Computed values

We ran r²SCAN on orthorhombic BaEr<sub>2</sub>S<sub>4</sub> (Pnma, #62) and found that its strongest infrared line is 184 cm-1, its strongest infrared line's intensity is 1108 km/mol, its total infrared intensity is 3159 km/mol and its highest polar longitudinal frequency is 332 cm-1.

When α-B<sub>3</sub>H<sub>8</sub>K is calculated with r²SCAN, the strongest infrared line is 2524 cm-1, the strongest infrared line's intensity is 576 km/mol, the total infrared intensity is 2566 km/mol and the highest polar longitudinal frequency is 2561 cm-1.

We ran r²SCAN on AgBi2SbO6 (R3) and found that its strongest infrared line is 144 cm-1, its strongest infrared line's intensity is 1573 km/mol, its total infrared intensity is 9037 km/mol and its highest polar longitudinal frequency is 625 cm-1.

We ran PBEsol+U on Ruddlesden-Popper Fe<sub>2</sub>O<sub>6</sub>Sr<sub>3</sub> (I4/mmm, #139) and found that its strongest infrared line is 292 cm-1, its strongest infrared line's intensity is 3597 km/mol, its total infrared intensity is 8787 km/mol and its highest polar longitudinal frequency is 674 cm-1.

We ran r²SCAN on baddeleyite-type NOTa and found that its strongest infrared line is 431 cm-1, its strongest infrared line's intensity is 1598 km/mol, its total infrared intensity is 5311 km/mol and its highest polar longitudinal frequency is 842 cm-1.

When monoclinic Ga<sub>2</sub>InN<sub>3</sub> (Cc, #9) is calculated with r²SCAN, the strongest infrared line is 503 cm-1, the strongest infrared line's intensity is 1778 km/mol, the total infrared intensity is 5679 km/mol and the highest polar longitudinal frequency is 699 cm-1.

We ran r2SCAN+rVV10 and r2SCAN on Ba4GeP4 (P-43n) and found that its strongest infrared line is 132 cm-1, its strongest infrared line's intensity is 1703 km/mol, its total infrared intensity is 4799 km/mol and its highest polar longitudinal frequency is 334 cm-1.

When MgSnAsP (I212121) is calculated with r2SCAN+rVV10 and r2SCAN, the strongest infrared line is 344 cm-1, the strongest infrared line's intensity is 337 km/mol, the total infrared intensity is 1305 km/mol and the highest polar longitudinal frequency is 373 cm-1.

When triclinic NiO<sub>11</sub>P<sub>4</sub> (P-1, #2) is calculated with r2SCAN+U and HSE06, the strongest infrared line is 1068 cm-1, the strongest infrared line's intensity is 1328 km/mol, the total infrared intensity is 12163 km/mol and the highest polar longitudinal frequency is 1382 cm-1.

When monoclinic AlAsGeSr<sub>2</sub> (P2<sub>1</sub>/m, #11) is calculated with r2SCAN+rVV10 and r2SCAN, the strongest infrared line is 276 cm-1, the strongest infrared line's intensity is 785 km/mol, the total infrared intensity is 1854 km/mol and the highest polar longitudinal frequency is 411 cm-1.

When tetragonal FeHf<sub>2</sub>PdSb<sub>2</sub> (I-42d, #122) is calculated with r²SCAN, the strongest infrared line is 254 cm-1, the strongest infrared line's intensity is 1248 km/mol, the total infrared intensity is 3051 km/mol and the highest polar longitudinal frequency is 291 cm-1.

When monoclinic C<sub>5</sub>H<sub>4</sub>MnN<sub>2</sub>O<sub>5</sub> (P2<sub>1</sub>, #4) is calculated with r2SCAN+rVV10 and HSE06, the strongest infrared line is 3245 cm-1, the strongest infrared line's intensity is 1801 km/mol, the total infrared intensity is 12178 km/mol and the highest polar longitudinal frequency is 3509 cm-1.

When litidionite (CuKNaO<sub>10</sub>Si<sub>4</sub>) is calculated with r2SCAN and HSE06, the strongest infrared line is 983 cm-1, the strongest infrared line's intensity is 2342 km/mol, the total infrared intensity is 11093 km/mol and the highest polar longitudinal frequency is 1195 cm-1.

When trigonal Ba<sub>2</sub>H<sub>3</sub>I (P-3m1, #164) is calculated with r²SCAN, the strongest infrared line is 447 cm-1, the strongest infrared line's intensity is 6556 km/mol, the total infrared intensity is 11692 km/mol and the highest polar longitudinal frequency is 949 cm-1.

When orthorhombic FIO<sub>2</sub> (P2<sub>1</sub>2<sub>1</sub>2<sub>1</sub>, #19) is calculated with r2SCAN+rVV10 and r2SCAN, the strongest infrared line is 690 cm-1, the strongest infrared line's intensity is 655 km/mol, the total infrared intensity is 3127 km/mol and the highest polar longitudinal frequency is 856 cm-1.

We ran r2SCAN+rVV10 and r2SCAN on tetragonal B<sub>4</sub>H<sub>16</sub>LiY (P-42m, #111) and found that its strongest infrared line is 2355 cm-1, its strongest infrared line's intensity is 682 km/mol, its total infrared intensity is 5349 km/mol and its highest polar longitudinal frequency is 2579 cm-1.